r2SCAN+rVV10 gives Pnma SrRuO3(010) on Fm-3m Ba2MgWO6(100) (remark: this method failed a lab check: work of separation) a work of separation per unit area of 3.14 J/m².

r2SCAN+rVV10 gives Au(111) on SrMoO3(110) (cubic perovskite structure) an interface separation energy of 1.36 J/m², an interfacial work of adhesion (bounded above by 2γ of the metal) of 1.36 J/m², a Young's contact angle of 84 ° and a film–substrate separation of 2.18 Å.

r2SCAN+rVV10 gives rhombohedral RbDyO2(10-14) with a tetragonal Cu2ZnGeS4(110) overlayer a work of separation per unit area of 0.63 J/m², a closest atomic contact across the interface of 1.88 Å and an interface dipole (ID) of 2.16 eV.

r2SCAN+rVV10 gives P63/mmc AuSn(10-11) on I4/mmm MoSi2(001) a work of separation per unit area of 2.05 J/m², a closest atomic contact across the interface of 2.48 Å and a contact potential V_c of 0.04 eV.

r2SCAN+rVV10 predicts that Ti2N(111) with an Y(0001) overlayer has an interface separation energy of 2.35 J/m², an interfacial work of adhesion (bounded above by 2γ of the metal) of 2.35 J/m², a Young's contact angle of 19 ° and a film–substrate separation of 2.32 Å.

r2SCAN+rVV10 gives Pt3Sn(111) on KCl(001) (rock salt structure) (remark: this method failed a lab check: a work of adhesion's change between two substrates) an interface separation energy of 0.40 J/m², an interfacial work of adhesion (bounded above by 2γ of the metal) of 0.40 J/m² and a Young's contact angle of 140 °.

r2SCAN+rVV10 gives trigonal La2O3(0001) with a tetragonal HgCdTe2(001) [zincblende (100)] overlayer a work of separation per unit area of 0.37 J/m², a closest atomic contact across the interface of 2.47 Å and an interface dipole (ID) of 0.52 eV.

r2SCAN+rVV10 gives orthorhombic CaSc2O4(100) with a monoclinic V2O5(001) overlayer a work of separation per unit area of 0.47 J/m², a closest atomic contact across the interface of 2.31 Å and an interface dipole (ID) of 2.38 eV.

r2SCAN+rVV10 predicts that B2 TbZn(100) with a Cu3Au-type HfIr3(100) overlayer has a work of separation per unit area of 4.80 J/m², a closest atomic contact across the interface of 2.45 Å and a contact potential V_c of 0.84 eV.

r2SCAN+rVV10 gives hexagonal MoP(10-10) with a hexagonal TiSe(10-10) overlayer a work of separation per unit area of 1.18 J/m², a closest atomic contact across the interface of 2.30 Å and a contact potential V_c of -1.47 eV.

r2SCAN+rVV10 predicts that trigonal Ta2C(10-10) with a cubic HoTe(100) overlayer has a work of separation per unit area of 2.97 J/m², a closest atomic contact across the interface of 2.37 Å and a contact potential V_c of -2.09 eV.

r2SCAN+rVV10 gives orthorhombic Bi2MoO6(110) with a face-centered cubic Al(100) overlayer (remark: this method failed a lab check: work of separation) a work of separation per unit area of 1.72 J/m².

r2SCAN+rVV10 gives cubic La2Hf2O7(110) with a tetragonal Hf2Si(101) overlayer (remark: this method failed a lab check: work of separation) a work of separation per unit area of 1.26 J/m².

r2SCAN+rVV10 predicts that tetragonal Cr5B3(001) with a tetragonal ZrS(001) overlayer has a work of separation per unit area of 3.45 J/m², a closest atomic contact across the interface of 2.24 Å and a contact potential V_c of -1.02 eV.

r2SCAN+rVV10 gives orthorhombic Si2CN4(100) with a tetragonal Cu2CdSiTe4(110) overlayer a work of separation per unit area of 0.45 J/m², a closest atomic contact across the interface of 1.91 Å and an interface dipole (ID) of -0.13 eV.

r2SCAN+rVV10 predicts that Cr(110) on Si2N2O(010) (sinoite structure) (remark: this method failed its lab check) has an interface separation energy of 2.97 J/m², an interfacial work of adhesion (bounded above by 2γ of the metal) of 2.97 J/m² and a Young's contact angle of 93 °.

r2SCAN+rVV10 gives C54-type TiSi2(111) with an Al(111) overlayer an interface separation energy of 1.74 J/m², an interfacial work of adhesion (bounded above by 2γ of the metal) of 1.74 J/m², a Young's contact angle of 46 ° and a film–substrate separation of 1.82 Å.

r2SCAN+rVV10 gives A15 W(110) with a bcc Cr(110) overlayer a work of separation per unit area of 4.91 J/m², a closest atomic contact across the interface of 2.46 Å and a contact potential V_c of 0.16 eV.

r2SCAN+rVV10 predicts that Pnma PdSi(011) on Pm-3m YZn(100) has a work of separation per unit area of 3.08 J/m², a closest atomic contact across the interface of 2.80 Å and a contact potential V_c of 1.77 eV.

r2SCAN+rVV10 gives Fe2P-type Pd2Si(0001) with a cubic HfC(100) overlayer a work of separation per unit area of 2.77 J/m², a closest atomic contact across the interface of 1.88 Å and a contact potential V_c of -0.43 eV.

r2SCAN+rVV10 gives NiAl(110) on WSi2(101) (molybdenum disilicide structure) an interface separation energy of 3.48 J/m², an interfacial work of adhesion (bounded above by 2γ of the metal) of 3.48 J/m², a Young's contact angle of 42 ° and a film–substrate separation of 1.76 Å.

r2SCAN+rVV10 predicts that Fd-3m MgAl2O4(111) on Cm ScAl3N4(010) [wurtzite (11-20)] has a work of separation per unit area of 2.53 J/m², a closest atomic contact across the interface of 1.76 Å and an interface dipole (ID) of -1.59 eV.

r2SCAN+rVV10 predicts that cubic CaO(100) with an orthorhombic LiC(101) overlayer has a work of separation per unit area of 0.77 J/m², a closest atomic contact across the interface of 1.88 Å and an interface dipole (ID) of 0.71 eV.

r2SCAN+rVV10 gives orthorhombic Zn2SnO4(010) [spinel (110)] with a cubic AcH2(110) overlayer (remark: this method failed a lab check: work of separation) a work of separation per unit area of 3.23 J/m².

r2SCAN+rVV10 gives Pnma Cd2GeAs4(100) on Fm-3m CaF2(111) a work of separation per unit area of 0.30 J/m², a closest atomic contact across the interface of 3.12 Å and an interface dipole (ID) of -0.04 eV.

r2SCAN+rVV10 gives P63/mmc Ru(10-11) on Pmc21 AlInN2(010) [wurtzite (10-10)] (remark: this method failed a lab check: work of separation) a work of separation per unit area of 2.85 J/m².

r2SCAN+rVV10 predicts that orthorhombic Fe3C(010) with a MgCu2-type HfMo2(111) overlayer has a work of separation per unit area of 5.14 J/m², a closest atomic contact across the interface of 2.31 Å and a contact potential V_c of 0.53 eV.

r2SCAN+rVV10 gives SnO2(100) with a Pd(001) overlayer (remark: this method failed a lab check: a work of adhesion's change between two substrates) an interface separation energy of 1.44 J/m², an interfacial work of adhesion (bounded above by 2γ of the metal) of 1.44 J/m² and a Young's contact angle of 108 °.

r2SCAN+rVV10 gives tetragonal Sr3Ti2O7(001) with an ε-GaSe(0001) overlayer a work of separation per unit area of 0.32 J/m², a closest atomic contact across the interface of 3.20 Å and an interface dipole (ID) of 0.38 eV.

r2SCAN+rVV10 predicts that tetragonal InGaAs2(112) [zincblende (110)] with an orthorhombic BaBr2(100) overlayer has a work of separation per unit area of 0.38 J/m², a closest atomic contact across the interface of 2.54 Å and an interface dipole (ID) of 0.14 eV.

r2SCAN+rVV10 predicts that cubic Ba2MgWO6(100) with a cubic GeTe(100) overlayer has a work of separation per unit area of 0.96 J/m², a closest atomic contact across the interface of 1.93 Å and an interface dipole (ID) of 2.78 eV.

r2SCAN+rVV10 predicts that cubic HoTl(110) with a B2 HoHg(110) overlayer has a work of separation per unit area of 2.26 J/m², a closest atomic contact across the interface of 3.17 Å and a contact potential V_c of 0.02 eV.